Calculated properties

[SG4] Be1 Cd2 Te4 Zn1 in R3m: electron band mass = 0.09 mₑ
[HSE12s] Au4 Ba1 Pt1 in Cmmm: calculated band gap = 0.00 eV
[PBEsol] V3 W5 in P4/mmm: electron-phonon resistivity at 300 K = 4.6 uOhm cm
[LDA] ordered Sr₀.₅Ca₁.₅HgGe in P-4m2: enthalpy of formation = -0.74 eV/atom
[PBEsol] Ti2 W1 in I4/mmm: θD from elastic constants = 278.3 K
[r²SCAN+D3(BJ)] Sn2TiSe4Te2 in C2/m, at 3 GPa (remark: without LO-TO splitting): highest phonon wavenumber at q = 0 (without LO–TO splitting) = 265 cm-1
[r2SCAN] Al1 Au2 La1 in R-3m: DOS near EF (about ±0.2 eV) = 0.714 states/eV per atom, mean carrier speed at the Fermi energy = 4.918 10⁵ m/s
[PBEsol] Al1 C1 Ti2 in R3m: atomic volume = 13.6 Å³/atom